Computed values

At the PBEsol on HSE06 geometries level, substitutional titanium on the hafnium site adjacent to substitutional barium on the hafnium site (Ti$_{Hf}$–Ba$_{Hf}$) in baddeleyite-type hafnia (charge -3, spin 1/2, about C1 symmetry, nucleus: Hf with 7 O at 2.03 to 2.26 Å, 3.34 Å from the atom with the most spin) (remark: hardly checked against measurements for such a metal; the isotropic part lacks core polarization) shows a ¹⁷⁷Hf Fermi contact hyperfine interaction of 5.38 MHz and an axial part (A∥ − A$_{iso}$)/2 of the ¹⁷⁷Hf hyperfine tensor of 0.55 MHz.